First-principles data

compound  symmetry  case  functional  remark  ionization energy [eV]
Fr$_{2}$VOF$_{5}$(100) surface  I4mm, tetragonal  9.5 Å slab  HSE06 hybrid DFT  -  8.7
CoAs$_{2}$O$_{6}$(10$\bar{1}$1) surface  P$\bar{3}$1m, trigonal  9.1 Å slab  HISS  not the ground state  9.3
CsThS$_{2}$F(010) surface  P2$_{1}$/m, monoclinic  10.4 Å slab  HSEsol  -  5.0
Cs$_{2}$TlMnCl$_{6}$  -  (110) thin film, slab thickness of about 8 Å, indexed in the ordered cell, Cl atoms nearest the surface replaced with F  DFT (PBEsol)  -  5.6
KLiCu2Br4  I222  (001) surface, 12.5 Å film  r2SCAN meta-GGA  -  5.4
B$_{4}$CO$_{4}$(110) surface  I$\bar{4}$, tetragonal  12.1 Å slab  DFT (PBEsol)  -  6.9
CsBr$_{3}$(010) surface  Pnma, orthorhombic  13.1 Å slab  HSE06 hybrid DFT  -  6.9
CdHg2Zn2Se5  Imm2  (100) surface, 8.3 Å film  vdW-DF2  -  5.5
SrAg2GeS4  I222  (001) surface, 11.4 Å film  DFT-LDA  -  5.3
In7GaSe8  Cm  sheet, 1 layer  DFT-LDA  doubtful  6.0
Bi$_{2}$Sb$_{2}$S$_{3}$Te$_{3}$  P2/m, monoclinic  free-standing 2D crystal, 1-layer  r²SCAN+D4  -  5.2
SrCu$_{2}$Se$_{2}$(11$\bar{2}$0) surface  P$\bar{3}$m1, trigonal  4.1 Å slab  r2SCAN meta-GGA  -  3.8
Ag$_{2}$Al$_{2}$SSe$_{3}$(100) surface  C2, monoclinic  10.8 Å slab  DFT (PBEsol)  -  6.2
CdGaNO(110) surface  Pca2$_{1}$, orthorhombic  8.9 Å slab  LAK  -  5.5
VOF(100) surface  P4$_{1}$2$_{1}$2, tetragonal  9.2 Å slab  HSE06 hybrid DFT  -  6.7
Sr$_{2}$HfTe$_{4}$(010) surface  Pbam, orthorhombic  13.1 Å slab  HSE12s  -  4.9